Calculated properties

Q: What does DFT (r2SCAN) give for Ni₂MgCe₂ (space group No. 127)?
A: The V/N is 20.4 Å^3/atom.

Task: estimate the DFT (r2SCAN) result for CsCdIn6 (space group R-3m).
Answer: theoretical density 5.86 g/cm3, decomposition energy (negative if stable) 54 meV/atom, E_coh 2.14 eV per atom and density of states at the Fermi energy 0.36 per eV per atom

Task: estimate the DFT (r2SCAN) result for Li4HfTiN4 (space group P2/m).
Answer: r2SCAN electronic dielectric constant 7.70

Q: What does PBEsol with the coupling to phonons give for PtIrAcRa (space group No. 156)?
A: The γ is 3.76 mJ/(mol K²).

Q: What does DFT (PBEsol) give for CaBe2Si2 (space group I4/mmm)?
A: The formation energy per atom is -0.28 eV per atom.

Task: estimate the DFT (r2SCAN) result for InLaO₂ (space group No. 164).
Answer: theoretical density 4.90 g/cm3

Task: estimate the at 0 K, r²SCAN result for Nb₂AgNaO₆ (space group No. 146).
Answer: largest component of the clamped Pockels tensor 37.85 pm/V, highest clamped EO figure of merit n³r 462.8 pm/V and maximum clamped electro-optic figure of merit n³r/ε (ε along the field) 12.16 pm/V

Q: What does r²SCAN+rVV10 give for Bi₃Ba₂Na (space group No. 107)?
A: The formation energy per atom is -0.77 eV per atom.